DFT results

titanium beryllide in I4/mmm by revTPSS → heat of formation -0.15 eV/atom